Computed values

the formation of 2 NH2* from N2H4* on Ru(0001) at a precoverage of 5.9 CH3 nm⁻² (1.02 nm² surface supercell) was studied in r2SCAN+rVV10//rev-vdW-DF2 (remark: the same calculation in rev-vdW-DF2 missed its lab check on clean surfaces' barriers; any barrier to entering the layer is left out), where its E_a,app (from the gas-phase reactant) equals -1.04 eV.

the reaction CH3OH* → CH3O* + H* on Mo(321) precovered with 2.7 CH2CHCH2 per nm² (1.11 nm² cell) was studied in rev-vdW-DF2 (remark: this method missed its lab check on clean surfaces' barriers; any barrier to entering the layer is left out), where its E_a,app (from the gas-phase reactant) equals -0.56 eV.

Within rev-vdW-DF2, the reaction Ir(MeCp)(cod)* → Ir(cyclo[CCH2CH2CHCHCH2CH2CH])(MeCp)* + H* on Ir(111) precovered with 3.7 NH per nm² (1.61 nm² cell, cod: 1,5-cyclooctadiene) (remark: this method missed its lab check on clean surfaces' barriers; the layer has a lower arrangement that the search missed; the search may have missed a lower arrangement of the layer; any barrier to entering the layer is left out) is found to have an E_a,app (from the gas-phase reactant) of -0.02 eV.

Within rev-vdW-DF2, the reaction SiHCl3* → SiCl3* + H* on Si-terminated C54-TiSi2(111) precovered with 8.8 Br per nm² (1.36 nm² cell) (remark: this method missed its lab check on clean surfaces' barriers; the layer has a lower arrangement that the search missed; the surface itself rearranges; the search may have missed a lower arrangement of the layer; may include a further rebuilding of the surface; the layer is metastable) is found to have an E_a,app (from the gas-phase reactant) of 1.23 eV.